DFT results

- WAlB MAB phase, r2SCAN-optimized geometry with lattice parameters c < a < b: LAK resistivity–mean free path product for transport along a, constant-λ approximation 14.5 ×10⁻¹⁶ Ω m², b-axis ρ₀λ figure of merit in the constant-mean-free-path approximation 53.9 ×10⁻¹⁶ Ω m², (ρ₀λ)_c, constant mean free path 24.4 ×10⁻¹⁶ Ω m², ρ0λ from the directionally averaged conductivity in the constant-mean-free-path approximation 23.3 ×10⁻¹⁶ Ω m²
- Mg₂Ir₅ZnB₂ in P4/mbm, no. 127, r²SCAN geometry: DFT-r2SCAN resistivity–mean free path product for transport along a, constant-λ approximation 20.0 ×10⁻¹⁶ Ω m², (ρ₀λ)_c, constant mean free path 7.17 ×10⁻¹⁶ Ω m², ρ0λ from the directionally averaged conductivity in the constant-mean-free-path approximation 12.5 ×10⁻¹⁶ Ω m²
- Hf₃Au₂Al in Fd-3m, no. 227, r²SCAN geometry: DFT-r2SCAN ρ₀λ figure of merit in the constant-mean-free-path approximation 30.4 ×10⁻¹⁶ Ω m²
- La2Ni3 in Cmce, r2SCAN structure, axes a < c < b: DFT-HSE06 resistivity–mean free path product for transport along a, constant-λ approximation 21.4 ×10⁻¹⁶ Ω m², b-axis ρ₀λ figure of merit in the constant-mean-free-path approximation 19.2 ×10⁻¹⁶ Ω m², (ρ₀λ)_c, constant mean free path 16.4 ×10⁻¹⁶ Ω m², ρ0λ from the directionally averaged conductivity in the constant-mean-free-path approximation 18.7 ×10⁻¹⁶ Ω m²
- FeB-type YNi, structure optimized with r2SCAN, axes chosen so that a > c > b: DFT-HSE06 resistivity–mean free path product for transport along a, constant-λ approximation 13.3 ×10⁻¹⁶ Ω m², b-axis ρ₀λ figure of merit in the constant-mean-free-path approximation 11.5 ×10⁻¹⁶ Ω m², (ρ₀λ)_c, constant mean free path 26.1 ×10⁻¹⁶ Ω m², ρ0λ from the directionally averaged conductivity in the constant-mean-free-path approximation 15.0 ×10⁻¹⁶ Ω m²
- LaIrP in I4₁md, no. 109, r²SCAN geometry: r²SCAN+SOC resistivity–mean free path product for transport along a, constant-λ approximation 18.7 ×10⁻¹⁶ Ω m², (ρ₀λ)_c, constant mean free path 25.8 ×10⁻¹⁶ Ω m², ρ0λ from the directionally averaged conductivity in the constant-mean-free-path approximation 20.6 ×10⁻¹⁶ Ω m²
- LuAgSn in P6₃mc, no. 186, r²SCAN geometry: DFT-HSE06 resistivity–mean free path product for transport along a, constant-λ approximation 52.6 ×10⁻¹⁶ Ω m², (ρ₀λ)_c, constant mean free path 121 ×10⁻¹⁶ Ω m², ρ0λ from the directionally averaged conductivity in the constant-mean-free-path approximation 64.9 ×10⁻¹⁶ Ω m²
- Re3Ge7 in Cmcm, r2SCAN structure, axes a < b < c: r²SCAN+SOC resistivity–mean free path product for transport along a, constant-λ approximation 37.1 ×10⁻¹⁶ Ω m², b-axis ρ₀λ figure of merit in the constant-mean-free-path approximation 138 ×10⁻¹⁶ Ω m², (ρ₀λ)_c, constant mean free path 180 ×10⁻¹⁶ Ω m², ρ0λ from the directionally averaged conductivity in the constant-mean-free-path approximation 75.5 ×10⁻¹⁶ Ω m²
- BaAu₅ in P6/mmm, no. 191, r²SCAN geometry: DFT-HSE06 resistivity–mean free path product for transport along a, constant-λ approximation 17.6 ×10⁻¹⁶ Ω m², (ρ₀λ)_c, constant mean free path 9.12 ×10⁻¹⁶ Ω m², ρ0λ from the directionally averaged conductivity in the constant-mean-free-path approximation 13.4 ×10⁻¹⁶ Ω m²
- SrNi₄Sn₂ in I4/mcm, no. 140, r²SCAN geometry: DFT-PBEsol resistivity–mean free path product for transport along a, constant-λ approximation 18.7 ×10⁻¹⁶ Ω m², (ρ₀λ)_c, constant mean free path 10.6 ×10⁻¹⁶ Ω m², ρ0λ from the directionally averaged conductivity in the constant-mean-free-path approximation 14.9 ×10⁻¹⁶ Ω m²
- SnNbS2 in P63/mmc, r2SCAN structure: DFT-r2SCAN resistivity–mean free path product for transport along a, constant-λ approximation 17.5 ×10⁻¹⁶ Ω m², (ρ₀λ)_c, constant mean free path 71.8 ×10⁻¹⁶ Ω m², ρ0λ from the directionally averaged conductivity in the constant-mean-free-path approximation 23.4 ×10⁻¹⁶ Ω m²
- Ca₃Tl₅ in Cmcm, no. 63, at the r2SCAN equilibrium geometry, lattice constants ordered b < a < c: DFT-PBEsol resistivity–mean free path product for transport along a, constant-λ approximation 24.4 ×10⁻¹⁶ Ω m², b-axis ρ₀λ figure of merit in the constant-mean-free-path approximation 27.6 ×10⁻¹⁶ Ω m², (ρ₀λ)_c, constant mean free path 24.3 ×10⁻¹⁶ Ω m², ρ0λ from the directionally averaged conductivity in the constant-mean-free-path approximation 25.4 ×10⁻¹⁶ Ω m²
- A15 Mo3Pt in Pm-3n, r2SCAN structure: r²SCAN+SOC (remark: the lattice has imaginary phonons at 295 K in one or more functionals) ρ₀λ figure of merit in the constant-mean-free-path approximation 10.2 ×10⁻¹⁶ Ω m²
- Mg₄Rh₇P₆ in Im-3m, no. 229, r²SCAN geometry: LAK ρ₀λ figure of merit in the constant-mean-free-path approximation 31.2 ×10⁻¹⁶ Ω m²
- YRh₂B₂C in I4/mmm, no. 139, r²SCAN geometry: DFT-PBEsol resistivity–mean free path product for transport along a, constant-λ approximation 12.5 ×10⁻¹⁶ Ω m², (ρ₀λ)_c, constant mean free path 14.1 ×10⁻¹⁶ Ω m², ρ0λ from the directionally averaged conductivity in the constant-mean-free-path approximation 13.0 ×10⁻¹⁶ Ω m²
- SrPt₅ in P6/mmm, no. 191, r²SCAN geometry: LAK resistivity–mean free path product for transport along a, constant-λ approximation 15.6 ×10⁻¹⁶ Ω m², (ρ₀λ)_c, constant mean free path 9.46 ×10⁻¹⁶ Ω m², ρ0λ from the directionally averaged conductivity in the constant-mean-free-path approximation 12.8 ×10⁻¹⁶ Ω m²
- Pt5TlP in P4/mmm, r2SCAN structure: LAK resistivity–mean free path product for transport along a, constant-λ approximation 30.1 ×10⁻¹⁶ Ω m², (ρ₀λ)_c, constant mean free path 21.1 ×10⁻¹⁶ Ω m², ρ0λ from the directionally averaged conductivity in the constant-mean-free-path approximation 26.3 ×10⁻¹⁶ Ω m²
- TaCoB₂ in Pnma, no. 62, at the r2SCAN equilibrium geometry, lattice constants ordered b < a < c: LAK resistivity–mean free path product for transport along a, constant-λ approximation 38.7 ×10⁻¹⁶ Ω m², b-axis ρ₀λ figure of merit in the constant-mean-free-path approximation 28.9 ×10⁻¹⁶ Ω m², (ρ₀λ)_c, constant mean free path 27.0 ×10⁻¹⁶ Ω m², ρ0λ from the directionally averaged conductivity in the constant-mean-free-path approximation 30.8 ×10⁻¹⁶ Ω m²
- YCuSb₂ in P4/nmm, no. 129, r²SCAN geometry: DFT-r2SCAN resistivity–mean free path product for transport along a, constant-λ approximation 14.3 ×10⁻¹⁶ Ω m², (ρ₀λ)_c, constant mean free path 56.2 ×10⁻¹⁶ Ω m², ρ0λ from the directionally averaged conductivity in the constant-mean-free-path approximation 19.0 ×10⁻¹⁶ Ω m²
- Ag₃BO₃ in R32, no. 155, r²SCAN geometry: LAK (remark: its Fermi surface is small, so slight doping could change this greatly; the lattice has imaginary phonons at 295 K in one or more functionals) resistivity–mean free path product for transport along a, constant-λ approximation 172 ×10⁻¹⁶ Ω m², (ρ₀λ)_c, constant mean free path 160 ×10⁻¹⁶ Ω m², ρ0λ from the directionally averaged conductivity in the constant-mean-free-path approximation 168 ×10⁻¹⁶ Ω m²
- SrNi₂P₂ in I4/mmm, no. 139, r²SCAN geometry: DFT-PBEsol resistivity–mean free path product for transport along a, constant-λ approximation 8.30 ×10⁻¹⁶ Ω m², (ρ₀λ)_c, constant mean free path 21.8 ×10⁻¹⁶ Ω m², ρ0λ from the directionally averaged conductivity in the constant-mean-free-path approximation 10.5 ×10⁻¹⁶ Ω m²
- YHg in Pm-3m, no. 221, r²SCAN geometry: DFT-HSE06 ρ₀λ figure of merit in the constant-mean-free-path approximation 12.5 ×10⁻¹⁶ Ω m²
- SrNi₁₂B₆ in R-3m, no. 166, r²SCAN geometry: DFT-r2SCAN resistivity–mean free path product for transport along a, constant-λ approximation 14.3 ×10⁻¹⁶ Ω m², (ρ₀λ)_c, constant mean free path 14.1 ×10⁻¹⁶ Ω m², ρ0λ from the directionally averaged conductivity in the constant-mean-free-path approximation 14.2 ×10⁻¹⁶ Ω m²
- RhSe₂ in Pnma, no. 62, structure optimized with r2SCAN, axes chosen so that a > c > b: DFT-r2SCAN (remark: it has a gap, or nearly one, in some functional, so may be no metal) resistivity–mean free path product for transport along a, constant-λ approximation 119 ×10⁻¹⁶ Ω m², b-axis ρ₀λ figure of merit in the constant-mean-free-path approximation 177 ×10⁻¹⁶ Ω m², (ρ₀λ)_c, constant mean free path 136 ×10⁻¹⁶ Ω m², ρ0λ from the directionally averaged conductivity in the constant-mean-free-path approximation 140 ×10⁻¹⁶ Ω m²
- NbAu₂ in P6/mmm, no. 191, r²SCAN geometry: r²SCAN+SOC (remark: the lattice has imaginary phonons at 295 K in one or more functionals) resistivity–mean free path product for transport along a, constant-λ approximation 32.2 ×10⁻¹⁶ Ω m², (ρ₀λ)_c, constant mean free path 9.22 ×10⁻¹⁶ Ω m², ρ0λ from the directionally averaged conductivity in the constant-mean-free-path approximation 17.6 ×10⁻¹⁶ Ω m²
- Ca₂InN in Cmcm, no. 63, r2SCAN-relaxed structure, a < c < b: LAK resistivity–mean free path product for transport along a, constant-λ approximation 18.3 ×10⁻¹⁶ Ω m², b-axis ρ₀λ figure of merit in the constant-mean-free-path approximation 462 ×10⁻¹⁶ Ω m², (ρ₀λ)_c, constant mean free path 35.9 ×10⁻¹⁶ Ω m², ρ0λ from the directionally averaged conductivity in the constant-mean-free-path approximation 35.4 ×10⁻¹⁶ Ω m²
- Ta₂Se₈I in I422, no. 97, r²SCAN geometry: LAK (remark: without dispersion, so weakly bound layers or chains may lie too far apart) resistivity–mean free path product for transport along a, constant-λ approximation 3370 ×10⁻¹⁶ Ω m², (ρ₀λ)_c, constant mean free path 40.3 ×10⁻¹⁶ Ω m², ρ0λ from the directionally averaged conductivity in the constant-mean-free-path approximation 118 ×10⁻¹⁶ Ω m²
- NaCl-type ScP, r²SCAN geometry: DFT-HSE06 ρ₀λ figure of merit in the constant-mean-free-path approximation 61.3 ×10⁻¹⁶ Ω m²
- BiPdTe in P2₁3, no. 198, r²SCAN geometry: DFT-HSE06 (remark: without dispersion, so weakly bound layers or chains may lie too far apart) ρ₀λ figure of merit in the constant-mean-free-path approximation 22.0 ×10⁻¹⁶ Ω m²
- LuNi₄As₂ in P4₂/mnm, no. 136, r²SCAN geometry: DFT-PBEsol resistivity–mean free path product for transport along a, constant-λ approximation 23.6 ×10⁻¹⁶ Ω m², (ρ₀λ)_c, constant mean free path 11.2 ×10⁻¹⁶ Ω m², ρ0λ from the directionally averaged conductivity in the constant-mean-free-path approximation 17.3 ×10⁻¹⁶ Ω m²
- B20 CoSi in P2₁3, no. 198, r²SCAN geometry: DFT-PBEsol ρ₀λ figure of merit in the constant-mean-free-path approximation 99.9 ×10⁻¹⁶ Ω m²
- V₂GaC MAX phase, r²SCAN geometry: r²SCAN+SOC resistivity–mean free path product for transport along a, constant-λ approximation 9.92 ×10⁻¹⁶ Ω m², (ρ₀λ)_c, constant mean free path 19.7 ×10⁻¹⁶ Ω m², ρ0λ from the directionally averaged conductivity in the constant-mean-free-path approximation 11.9 ×10⁻¹⁶ Ω m²